[r²SCAN+rVV10] vacuum-separated HfO2 (101) slab containing 5 cation planes and constructed from the tetragonal structure (space group P42/nmc), Miller indices refer to a 3.6 × 3.6 × 5.2 Å cell, 2 O per 45 Å² cell on each surface replaced by 2 F each (remark: not checked against measurements; it may have no barrier to the lower form; only metastable): mean bond length in cation layer 1 (counted from the surface, mean of both faces) = 2.069 Å, mean bond length in cation layer 2 (counted from the surface, mean of both faces) = 2.122 Å, mean bond length in cation layer 3 (counted from the surface, mean of both faces) = 2.129 Å